Computed values

With r²SCAN, we obtain for orthorhombic CuS2 (copper disulfide) (space group Pnnm, No. 58) a S NQCC (absolute value) of 30.4 MHz and a frequency of the uppermost S NQR line of 15.3 MHz.

With r²SCAN+U, we obtain for monoclinic NaMn3(HPO4)2(PO4) (space group C2/c, No. 15) a H NQCC (absolute value) of 0.117 MHz and a frequency of the uppermost H NQR line of 0.096 MHz.

With r²SCAN+U+rVV10, we obtain for monoclinic ordered Cs0.5K0.5CoBr3 (space group C2/c, No. 15) a K NQCC (absolute value) of 1.08 MHz, a frequency of the uppermost K NQR line of 0.548 MHz, a principal EFG component Vzz at the Co site of 0.67 ×10²¹ V/m², a η of the EFG at Co of 0.57, a Co NQCC (absolute value) of 6.78 MHz and a frequency of the uppermost Co NQR line of 1.40 MHz.

Calculations on Ti10GeBi6 (space group P-31m) with r²SCAN yield a Bi NQCC (absolute value) of 222 MHz and a frequency of the uppermost Bi NQR line of 34.0 MHz.

With r²SCAN, we obtain for orthorhombic Sc2Pt5Ga (space group Pbam, No. 55) a Ga NQCC (absolute value) of 16.0 MHz and a frequency of the uppermost Ga NQR line of 9.03 MHz.

Calculations on La2NiScO6 (space group P21/c) with r²SCAN+U yield a Ni NQCC (absolute value) of 22.7 MHz, a frequency of the uppermost Ni NQR line of 11.4 MHz, a principal EFG component Vzz at the Sc site of -2.37 ×10²¹ V/m², a η of the EFG at Sc of 0.50, a Sc NQCC (absolute value) of 12.6 MHz and a frequency of the uppermost Sc NQR line of 2.63 MHz.

Calculations on tetragonal Ti2NbRu3 (space group P4/mmm, No. 123) with r²SCAN yield a Nb NQCC (absolute value) of 13.6 MHz and a frequency of the uppermost Nb NQR line of 2.26 MHz.

Calculations on tetragonal SrS2 (strontium disulfide) (space group I4/mcm, No. 140) with r²SCAN yield a S NQCC (absolute value) of 44.7 MHz and a frequency of the uppermost S NQR line of 22.3 MHz.

Calculations on BaSrPdZn (space group R3m) with r²SCAN+rVV10 yield a Sr NQCC (absolute value) of 0.751 MHz, a frequency of the uppermost Sr NQR line of 0.125 MHz, a principal EFG component Vzz at the Pd site of 6.83 ×10²¹ V/m², a η of the EFG at Pd of 0.00, a Pd NQCC (absolute value) of 109 MHz and a frequency of the uppermost Pd NQR line of 32.7 MHz.

With r²SCAN, we obtain for orthorhombic YScPdCu (space group Amm2, No. 38) a Cu NQCC (absolute value) of 19.9 MHz and a frequency of the uppermost Cu NQR line of 10.4 MHz.

Calculations on monoclinic C14H8Br2S2 (space group C2/c, No. 15) with r²SCAN+rVV10 yield a Br NQCC (absolute value) of 550 MHz and a frequency of the uppermost Br NQR line of 275 MHz.

With r²SCAN, we obtain for NiCr2S4 (space group C2/m) a Cr NQCC (absolute value) of 4.33 MHz and a frequency of the uppermost Cr NQR line of 2.18 MHz.

With r²SCAN, we obtain for monoclinic NaAlSi3O8 (space group Pc, No. 7) an Al NQCC (absolute value) of 0.955 MHz and a frequency of the uppermost Al NQR line of 0.271 MHz.

Calculations on triclinic Rb2Np3RuO12 (space group P-1, No. 2) with r²SCAN+U yield a Ru NQCC (absolute value) of 90.6 MHz and a frequency of the uppermost Ru NQR line of 27.0 MHz.

With r²SCAN+U, we obtain for CoNbO4 (space group C2/m) a Nb NQCC (absolute value) of 20.5 MHz and a frequency of the uppermost Nb NQR line of 3.40 MHz.

With r²SCAN, we obtain for orthorhombic EuMgGe (space group Pnma, No. 62) a Mg NQCC (absolute value) of 3.00 MHz, a frequency of the uppermost Mg NQR line of 0.879 MHz, a principal EFG component Vzz at the Ge site of 6.67 ×10²¹ V/m², a η of the EFG at Ge of 0.40, a Ge NQCC (absolute value) of 31.6 MHz and a frequency of the uppermost Ge NQR line of 5.20 MHz.

With r²SCAN, we obtain for SrPt2AlSi (space group I-4m2) an Al NQCC (absolute value) of 1.72 MHz, a frequency of the uppermost Al NQR line of 0.517 MHz, a principal EFG component Vzz at the Si site of -1.43 ×10²¹ V/m² and a η of the EFG at Si of 0.00.

With r²SCAN, we obtain for orthorhombic Rh8GeSb2 (space group Immm, No. 71) a Sb NQCC (absolute value) of 135 MHz and a frequency of the uppermost Sb NQR line of 37.7 MHz.

With r²SCAN+rVV10, we obtain for trigonal NaHgScBr6 (space group P-31c, No. 163) a Sc NQCC (absolute value) of 1.24 MHz, a frequency of the uppermost Sc NQR line of 0.265 MHz, a principal EFG component Vzz at the Br site of -17.9 ×10²¹ V/m², a η of the EFG at Br of 0.38, a Br NQCC (absolute value) of 134 MHz and a frequency of the uppermost Br NQR line of 68.5 MHz.

With r²SCAN+U, we obtain for orthorhombic SrCuV2O7 (space group Pnma, No. 62) a Cu NQCC (absolute value) of 103 MHz and a frequency of the uppermost Cu NQR line of 51.3 MHz.

Calculations on trigonal MnTiTeO6 (space group P-31c, No. 163) with r²SCAN+U yield a Ti NQCC (absolute value) of 17.1 MHz, a frequency of the uppermost Ti NQR line of 3.67 MHz, a principal EFG component Vzz at the Te site of 2.37 ×10²¹ V/m², a η of the EFG at Te of 0.00, a principal EFG component Vzz at the O site of 9.47 ×10²¹ V/m² and a η of the EFG at O of 0.58.

With r²SCAN, we obtain for kieserite-type MgSeO4·H2O a H NQCC (absolute value) of 0.214 MHz, a frequency of the uppermost H NQR line of 0.165 MHz, a principal EFG component Vzz at the Se site of -2.08 ×10²¹ V/m² and a η of the EFG at Se of 0.86.

Calculations on rhombohedral YSiO (space group R-3m, No. 166) with r²SCAN yield an O NQCC (absolute value) of 0.498 MHz and a frequency of the uppermost O NQR line of 0.149 MHz.

With r²SCAN+rVV10, we obtain for monoclinic LiMgBrCl2 (space group P2_1/m, No. 11) a Mg NQCC (absolute value) of 2.30 MHz, a frequency of the uppermost Mg NQR line of 0.643 MHz, a principal EFG component Vzz at the Br site of -10.2 ×10²¹ V/m², a η of the EFG at Br of 0.07, a Br NQCC (absolute value) of 75.8 MHz and a frequency of the uppermost Br NQR line of 37.9 MHz.